Simulation summary

crystal, space group, system, theory, remark, result
LiAlTe2 (lithium aluminum ditelluride), "P-3m1, trigonal", -, PET-OMAD-S (machine-learned potential), -, bulk modulus K 44 GPa
zinc thorium nitride ZnThN2, "Pmmn, orthorhombic", -, DFT-PBEsol, -, E_form -0.96 eV per atom
BaMgOS, P63mc, -, PBEsol+D3(BJ), -, elastic stiffness constant C13 48.34 GPa; elastic stiffness constant C33 78.41 GPa; elastic stiffness constant C44 34.67 GPa; polycrystalline Poisson's ratio ν (Hill average) 0.319; aggregate compressional wave velocity V_P 4.941 km s⁻¹; transverse elastic wave velocity in the polycrystal 2.549 km s⁻¹
CdAg2SiSSe3, "Cm, monoclinic", "biaxial ε_∥ = -1%, (001) plane", SevenNet-0 (machine-learned potential), -, strain energy 0.589 meV per atom; mean in-plane stress σ_∥ (positive = tensile) -0.378 GPa
Nb (columbium), "Fddd, orthorhombic", "biaxial ε_∥ = +0.75%, (010) plane", MGGAC, -, "near-Fermi-level density of states (DOS, window half-width ≈ 0.2 eV) 1.047 states/eV per atom; average v_F 5.749 10⁵ m/s"
AlInPAs, "P-4m2, tetragonal", -, PET-OMAD-S (machine-learned potential), -, Hill shear modulus 32.25 GPa; Young's modulus (Voigt–Reuss–Hill average) 83.44 GPa; elastic stiffness constant C11 119.4 GPa; elastic stiffness constant C12 31.15 GPa; elastic stiffness constant C13 52.67 GPa; elastic stiffness constant C33 94.21 GPa
TaRb3S2Se2, "Fmm2, orthorhombic", -, DFT-PBEsol, -, CBM effective mass 1.03 m₀
indium bismuth antimonide In4BiSb3, "P-43m, cubic", -, vdW-DF2, -, min. optical phonon freq. at Γ (imag. as negative) 29.25 cm-1
Sr2Mn2OTe2F2, I4/mmm, on the lattice of Sr2Mn2OSe2F2, DFT-r2SCAN, without LO-TO splitting, highest phonon wavenumber at q = 0 (without LO–TO splitting) 414 cm-1
Hf2PdSb3, P-4m2, -, HISS, without LO-TO splitting, highest phonon wavenumber at q = 0 (without LO–TO splitting) 176 cm-1
Zr4N, Pm-3m, -, DFT-HSE06, -, theoretical band-gap energy 0.00 eV
AgNi2Ga intermetallic, "P4/mmm, tetragonal", -, DFT-HSE06, without LO-TO splitting, highest phonon wavenumber at q = 0 (without LO–TO splitting) 250 cm-1
PtGe (platinum monogermanide), "R-3m, rhombohedral", -, DFT-PBEsol, -, "bulk resistivity × MFP, basal plane 8.976 10⁻¹⁶ Ω m²; ρλ product along [001] 9.643 10⁻¹⁶ Ω m²"
wurtzite zinc(II) sulfide, "P63mc, hexagonal", "under uniaxial strain of -4.5% in the [1-100] direction, other dimensions fixed", DFT-PBEsol, -, strain energy 17.82 meV per atom; uniaxial stress (tension positive) -6.050 GPa
TiN, P63/mmc, started as NiAs type, DFT-HSE06, doubtful: it includes the strain energy of another functional's geometry, energy relative to the rock-salt phase 218.4 meV per atom
hafnium tantalum aluminum carbide Hf2TaAlC4, "Pmmm, orthorhombic", -, optPBE-vdW, -, average volume per atom 11.8 Å³ per atom